[r2SCAN meta-GGA] tetragonal HfTi2Te in P4/mmm, #123: calculated bandgap energy = 0.00 eV
[r2SCAN+rVV10] hexagonal Rb3InGaP3 in P-6, #174: calculated bandgap energy = 0.78 eV